diamond cubic Si [Fd-3m, #227], complex formed by a substitutional Sb dopant and a substitutional C dopant, charge 0, spin 1/2, about C3v symmetry, nucleus: Si with 4 Si at 2.35 to 2.37 Å, 3.49 Å from the atom with the most spin, mean of 3 alike / DD-PBE0 on HSE06 geometries (remark: the isotropic part lacks core polarization) / isotropic part of the ²⁹Si hyperfine tensor: -11.6 MHz / silicon-29 dipolar hyperfine coupling constant (A∥ − A_iso)/2: -0.78 MHz
the gas-phase dissociative electron attachment e⁻ + Ir(acac)(C2H4) → Ir(acac)⁻ + C2H4, acac: acetylacetonato / B2GP-PLYP-D3(BJ)//ωB97X-D3(BJ) (remark: not checked against measurements; a ground state's spin is unsure) / thermochemical threshold at 0 K: 1.95 eV
beta-Ga2O3 [C2/m], B migration by the interstitial mechanism, path: the lowest for long-range travel along one line, charge +3 / DFT (PBEsol) (remark: not checked against measurements) / migration energy: 1.04 eV
the gas-phase dissociation InMe3(PMe3) → InMe2(PMe3) + CH3 / ωB97M-V//ωB97X-D3(BJ) (remark: not checked against measurements) / bond dissociation energy (BDE) at 0 K: 2.83 eV
amorphous SiO2 film surface with an areal OH density of 4.1/nm², reaction O-H* + MoO2Cl2 → O-MoO2Cl* + HCl at a full inhibitor layer of trimethoxy(propyl)silane (bound by Si(nPr)(OMe)3 + H* → SiC5H13O2* + CH4O; 2.8 per nm²), less one molecule per cell,, 1.45 nm² surface unit cell, gas-phase pressure of 10 Pa / transition-state theory on r2SCAN+rVV10 (remark: not checked against measurements; one patch of a glass that a learned potential made; the slab has a lower form; with estimated vibrations) / log10[k_des(product) (s⁻¹)] at 400 °C: 12.6 / log10 of the reactive uptake coefficient at 400 °C: -4.6
initially bare amorphous InGaZnO4, after adsorbing 5.2 H per nm², reaction 1/2 H2(g) → H(surface), 1.16 nm² cell / r2SCAN+rVV10 (remark: not checked against measurements; a rebuilt layer, which a real surface needn't reach; one patch of a glass that a learned potential made) / mean differential reaction energy over the range from zero to this coverage: -0.62 eV / average reaction energy from 3.4 per nm² to this coverage: -0.18 eV
a-Si3N4 with 4.3 NH2/nm² and 4.3 NH/nm², reaction Mo(CO)6 → Mo(CO)5* + CO at a full inhibitor layer of hexafluoroacetylacetone (enol) (bound by Hhfac + NH2* → C5HO2F6* + NH3; 1.7 per nm²), less one molecule per cell,, 1.16 nm² surface unit cell, gas-phase pressure of 10 Pa / transition-state theory on HSE06-D3(BJ)//r2SCAN+rVV10 (remark: not checked against measurements; its edge-sharing tetrahedra may be unusually reactive; one patch of a glass that a learned potential made; the slab has a lower form; with estimated vibrations) / log10 of the first-order rate constant for reaction of the adsorbed species, in s⁻¹, at 250 °C: -2.6
gas-phase insertion Al(CH3CH(CH3)O)(CH3)2 + SiH2 → Al(CH3CH(CH3)O)(SiH2CH3)(CH3) / ωB97X-D3(BJ) / Al Hirshfeld charge (product): 0.51 e / Si Hirshfeld charge (product): 0.14 e
clean monoclinic HfO2(-111) surface, one impact of a neutral 5 eV O atom, incident along the normal, aimed at a point 0.1 Å from the highest Hf atom, on a line that passes 1.69 Å from O at the top and 0.10 Å from Hf 0.9 Å below the top, slab at 0 K, depths below the host's highest atom, negative above it / r2SCAN molecular dynamics (remark: the total energy wasn't well conserved; one trajectory, not a mean) / kinetic energy of the target slab 1.2 fs into the simulation: 0.00 eV / kinetic energy of the target slab 9.2 fs into the simulation: 0.00 eV / kinetic energy of the target slab 17.1 fs into the simulation: 0.01 eV / kinetic energy of the target slab 24.7 fs into the simulation: 0.03 eV / kinetic energy of the target slab 34.5 fs into the simulation: 0.64 eV / kinetic energy of the target slab 45.4 fs into the simulation: 2.06 eV
amorphous indium gallium zinc oxide with an atomic ratio of In:Ga:Zn = 5:1:6, O atom (bonded to 1 In and 3 Zn; to 3 Zn without the defect; 3.70 Å from the defect) at interstitial H (charge +1; as a hydroxyl; nearest metals Zn at 2.5 Å, In at 2.6 Å, In at 2.7 Å, In at 3.1 Å and Ga at 3.2 Å) / r2SCAN meta-GGA (remark: not checked against measurements; a learned potential made the glass; without the cell's charged background, about 0.2 eV higher per unit of positive charge; with the core hole its sign may differ) / O 1s binding energy shift in the initial-state approximation, relative to the O mean in the pristine film: 0.73 eV / ΔEB(O 1s, initial state) with respect to the same site in the defect-free cell: 0.55 eV
gaseous Mo(tBu)F5, name: (tert-butyl)pentafluoromolybdenum / r2SCAN-D4//ωB97X-D3(BJ) (remark: not checked against measurements) / ionization energy without geometry relaxation: 9.80 eV / AIE (cation is a loosely bound fragment complex): 7.50 eV / vertical first electron affinity: 2.40 eV / adiabatic electron affinity (EA_a): 3.02 eV / VDE of the anion: 3.31 eV
W [Im-3m], N migration by the interstitial mechanism, under 1 bar of N2, as if the solution stayed dilute and no compound formed / r2SCAN+rVV10 + harmonic transition-state theory on rescaled r2SCAN geometries and vibrations (remark: the same calculation in r2SCAN missed its lab check on diffusivities) / log₁₀ of the permeability Φ (atoms m⁻¹ s⁻¹) at 100 °C: -12.7 / log₁₀ of the permeability Φ (atoms m⁻¹ s⁻¹) at 400 °C: 1.0 / log₁₀ of the permeability Φ (atoms m⁻¹ s⁻¹) at 800 °C: 7.4
an isolated pair of neutral F and V atoms, lowest electronic state found, positive if the V end is positive / scalar-relativistic r2SCAN / dipole moment function μ(R) at R = 1.5 Å: 1.07 D
(0001) face of bare ruthenium, ordered monolayer of the phosphonic acid C2H7O3P (R-PO(OH)2 → RPO3H* + ½ H2, R = ethyl), molecular coverage 3.17 nm⁻², 1 per periodic cell / BEEF-vdW on rev-vdW-DF2 geometries (remark: this kind of calculation missed its lab check; such changes were mostly too negative) / work function shift ΔΦ on coating: -2.13 eV
oxygen vacancy in amorphous In–Ga–O (In:Ga = 1:5), sample #4 (180 atoms), Fermi level at the CBM, relative to ½O2 / r2SCAN meta-GGA (remark: a learned potential made the glass; not checked against measurements) / formation energy of the energetically most favourable site, charge 0: 2.88 eV
unsupported w-AlN(0001) film (P6_3mc, 6 cation layers), 2×2 surface unit cell, area 33 Å², 4 F⁻ added to the positively charged face and an equal number of H⁺ to the negatively charged face / r2SCAN+rVV10 (remark: not checked against measurements) / mean Bader charge of the cations in cation layer 1 from the face the polarization points toward: 2.47 e / mean Bader charge of the cations in cation layer 2 from the face the polarization points toward: 2.41 e / mean Bader charge of the cations in cation layer 3 from the face the polarization points toward: 2.41 e / mean Bader charge of the cations in cation layer 4 from the face the polarization points toward: 2.41 e / mean Bader charge of the cations in cation layer 5 from the face the polarization points toward: 2.41 e / mean Bader charge of the cations in cation layer 6 from the face the polarization points toward: 2.41 e